Calculated properties

Within mBJ, MgGeO<sub>3</sub> (R32, no. 155) ((11-20) biaxial strain, ε = -1.6%) is found to have an effective mass of electrons of 0.41 m0.

Within LDA, InGaAl2O6 (R3) (+0.8% biaxial strain in the (0001) plane) is found to have an effective mass of electrons of 0.27 m0.

Within PBEsol+D3, ordered ZnTe<sub>0.25</sub>Se<sub>0.75</sub> (P-43m, no. 215) (pressure: 2 GPa) is found to have an effective mass of electrons of 0.09 m0.

potassium scandium fluoride (KScF<sub>4</sub>) (I-4m2, no. 119) was studied in r2SCAN, where its effective mass of electrons equals 2.59 m0.

Within PBEsol, cesium manganese chloride (CsMnCl<sub>3</sub>) (R-3m, no. 166) (uniaxial strain ∥ [1-100]: +3%, transverse dimensions constant) (remark: not the ground state) is found to have an effective mass of electrons of 1.49 m0.

Within r2SCAN, beta-NaS (P63/mmc) (at 4 GPa) is found to have an effective mass of electrons of 0.57 m0.

Within r2SCAN, Hf3ZrO8 (P-4m2) (+2% biaxial strain in the (100) plane, other dimensions held) is found to have an effective mass of electrons of 1.14 m0.

Experiment gives BaO (phase not stated) an electron mass of 0.59 m_e (600 K, Hall mobility). Within LDA, rock-salt BaO (Fm-3m) is found to have an effective mass of electrons of 0.46 m0.